Simulation summary

r2SCAN predicts that MnNb2Si2 in C2/m has an electrons per atom (filled shells, Nb 4d) of 4.4, a band centre from the Fermi level (filled shells, Nb 4d) of -2.72 eV, an electrons per atom (filled shells, Mn 3d) of 5.9, a band centre from the Fermi level (filled shells, Mn 3d) of -2.47 eV, an electrons per atom (filled shells, Si 3p) of 2.9 and a band centre from the Fermi level (filled shells, Si 3p) of -4.18 eV.
r2SCAN predicts that Ga2Co3Ca in P6/mmm has an electrons per atom (filled shells, Co 3d) of 7.8, a band centre from the Fermi level (filled shells, Co 3d) of -2.42 eV, an electrons per atom (filled shells, Ga 4s) of 1.3, a band centre from the Fermi level (filled shells, Ga 4s) of -7.01 eV, an electrons per atom (filled shells, Ga 4p) of 2.7 and a band centre from the Fermi level (filled shells, Ga 4p) of -3.36 eV.
r2SCAN predicts that K2YF5 in Pnma has an electrons per atom (filled shells, K 3p) of 6.0, a band centre from the valence band top (filled shells, K 3p) of -9.23 eV, an electrons per atom (filled shells, Y 4d) of 1.0, a band centre from the valence band top (filled shells, Y 4d) of -1.80 eV, an electrons per atom (filled shells, F 2p) of 5.7 and a band centre from the valence band top (filled shells, F 2p) of -0.97 eV.
r2SCAN+U gives BaLaFeO4 in Pnma an electrons per atom (filled shells, Ba 5p) of 5.9, a band centre from the valence band top (filled shells, Ba 5p) of -11.32 eV, an electrons per atom (filled shells, La 5d) of 1.2, a band centre from the valence band top (filled shells, La 5d) of -2.76 eV, an electrons per atom (filled shells, La 4f) of 0.2 and a band centre from the valence band top (filled shells, La 4f) of -1.84 eV.
r2SCAN+rVV10 predicts that Sn2BaTe4 in I422 has an electrons per atom (filled shells, Ba 5p) of 6.0, a band centre from the Fermi level (filled shells, Ba 5p) of -14.13 eV, an electrons per atom (filled shells, Sn 5s) of 1.7, a band centre from the Fermi level (filled shells, Sn 5s) of -7.14 eV, an electrons per atom (filled shells, Sn 5p) of 2.1 and an electrons per atom (filled shells, Te 5s) of 1.8.
r2SCAN gives GaPdCoHf in F-43m an electrons per atom (filled shells, Hf 5d) of 3.1, a band centre from the Fermi level (filled shells, Hf 5d) of -3.02 eV, an electrons per atom (filled shells, Co 3d) of 7.8, a band centre from the Fermi level (filled shells, Co 3d) of -2.53 eV, an electrons per atom (filled shells, Pd 4d) of 9.1 and a band centre from the Fermi level (filled shells, Pd 4d) of -4.29 eV.
r2SCAN gives InAuNiY in F-43m an electrons per atom (filled shells, In 5s) of 1.2, a band centre from the Fermi level (filled shells, In 5s) of -6.23 eV, an electrons per atom (filled shells, In 5p) of 2.5 and a band centre from the Fermi level (filled shells, In 5p) of -3.01 eV.
r2SCAN predicts that Sn4Ga2Ca3 in C2/m has an electrons per atom (filled shells, Ga 4s) of 1.3, a band centre from the Fermi level (filled shells, Ga 4s) of -6.61 eV, an electrons per atom (filled shells, Ga 4p) of 2.2, a band centre from the Fermi level (filled shells, Ga 4p) of -3.80 eV, an electrons per atom (filled shells, Sn 5s) of 1.5 and a band centre from the Fermi level (filled shells, Sn 5s) of -7.53 eV.
r2SCAN predicts that Au6Ba2GeSb in C2/m has an electrons per atom (filled shells, Ba 5p) of 6.0, a band centre from the Fermi level (filled shells, Ba 5p) of -13.96 eV, an electrons per atom (filled shells, Au 5d) of 9.7, a band centre from the Fermi level (filled shells, Au 5d) of -4.59 eV, an electrons per atom (filled shells, Ge 4s) of 1.7 and a band centre from the Fermi level (filled shells, Ge 4s) of -8.74 eV.
r2SCAN+U predicts that FeZnRb4Cs2O5 in Cm has an electrons per atom (filled shells, Cs 5p) of 5.9, a band centre from the valence band top (filled shells, Cs 5p) of -9.17 eV, an electrons per atom (filled shells, Rb 4p) of 5.9, a band centre from the valence band top (filled shells, Rb 4p) of -11.09 eV, an electrons per atom (filled shells, Zn 3d) of 9.9 and a band centre from the valence band top (filled shells, Zn 3d) of -5.61 eV.
r2SCAN predicts that MnPd4Au in Cmmm has an electrons per atom (filled shells, Mn 3d) of 5.4, a band centre from the Fermi level (filled shells, Mn 3d) of -3.03 eV, an electrons per atom (filled shells, Pd 4d) of 9.4, a band centre from the Fermi level (filled shells, Pd 4d) of -2.41 eV, an electrons per atom (filled shells, Au 5d) of 9.7 and a band centre from the Fermi level (filled shells, Au 5d) of -4.52 eV.
r2SCAN gives Ga4Mg2La in Immm an electrons per atom (filled shells, La 5d) of 2.2, a band centre from the Fermi level (filled shells, La 5d) of -2.14 eV, an electrons per atom (filled shells, La 4f) of 0.1, a band centre from the Fermi level (filled shells, La 4f) of -1.48 eV, an electrons per atom (filled shells, Ga 4s) of 1.1 and a band centre from the Fermi level (filled shells, Ga 4s) of -6.47 eV.
r2SCAN gives Zn2Ag6Sr in P4/mmm an electrons per atom (filled shells, Ag 4d) of 9.9, a band centre from the Fermi level (filled shells, Ag 4d) of -4.84 eV, an electrons per atom (filled shells, Zn 3d) of 10 and a band centre from the Fermi level (filled shells, Zn 3d) of -7.51 eV.
r2SCAN+U gives KMgCrF6 in P-31c an electrons per atom (filled shells, K 3p) of 6.0, a band centre from the valence band top (filled shells, K 3p) of -10.77 eV, an electrons per atom (filled shells, Cr 3d) of 3.9, a band centre from the valence band top (filled shells, Cr 3d) of -1.95 eV, an electrons per atom (filled shells, F 2p) of 5.7 and a band centre from the valence band top (filled shells, F 2p) of -3.51 eV.
r2SCAN predicts that InNi2La2 in Cmmm has an electrons per atom (filled shells, La 5d) of 2.3, a band centre from the Fermi level (filled shells, La 5d) of -2.15 eV, an electrons per atom (filled shells, La 4f) of 0.2, a band centre from the Fermi level (filled shells, La 4f) of -1.50 eV, an electrons per atom (filled shells, Ni 3d) of 8.9 and a band centre from the Fermi level (filled shells, Ni 3d) of -1.80 eV.
r2SCAN predicts that ZnPt2RhMg2Y3 in Amm2 has an electrons per atom (filled shells, Zn 3d) of 10 and a band centre from the Fermi level (filled shells, Zn 3d) of -7.23 eV.